First-principles data

Calculations on HfCo4Ru (space group F-43m) with r²SCAN yield a net spin moment of 1.27 μ_B/atom.
Calculations on triclinic NaMo2O2(PO4)(P2O7) (space group P-1, #2) with r²SCAN+U yield a net spin moment of 0.00 μ_B/atom.
With r²SCAN+U, we obtain for monoclinic Ba2CaPuO6 (space group C2/m, #12) a net spin moment of 0.00 μ_B/atom.
Calculations on orthorhombic Co2Ni3Ir (space group Cmmm, #65) with r²SCAN yield a net spin moment of 1.18 μ_B/atom.
With r²SCAN, we obtain for tetragonal Ti2Cu2Ga (space group P4/mbm, #127) a net spin moment of 0.00 μ_B/atom.
With r²SCAN+rVV10, we obtain for KHgPuS3 (space group Cmcm) a net spin moment of 0.83 μ_B/atom.
Calculations on cubic Fr2KPuBr6 (space group Fm-3m, #225) with r²SCAN+U yield a net spin moment of 0.50 μ_B/atom.
Calculations on monoclinic Ti3Fe5P4 (space group Pm, #6) with r²SCAN yield a net spin moment of 0.00 μ_B/atom.
With r²SCAN+U, we obtain for monoclinic CsLi2UCl6 (space group C2/c, #15) a net spin moment of 0.30 μ_B/atom.
With r²SCAN, we obtain for Ti2FeCo2IrAl2 (space group P-4m2) a net spin moment of 0.04 μ_B/atom.
With r²SCAN, we obtain for tetragonal Cu4FeS4 (space group I-42m, #121) a net spin moment of 0.44 μ_B/atom.
With r²SCAN+U, we obtain for orthorhombic CuAtO3(OH) (space group Pnma, #62) a net spin moment of 0.00 μ_B/atom.
Calculations on tetragonal EuGdCuO4 (space group I4mm, #107) with r²SCAN yield a net spin moment of 0.00 μ_B/atom.
Calculations on K3Ce2TiS6 (space group C2/m) with r²SCAN+rVV10 yield a net spin moment of 0.00 μ_B/atom.
Calculations on tetragonal Ni4In (space group I4/m, #87) with r²SCAN yield a net spin moment of 0.32 μ_B/atom.
Calculations on NaFe2Mo3O12 (space group P-1) with r²SCAN+U yield a net spin moment of 0.00 μ_B/atom.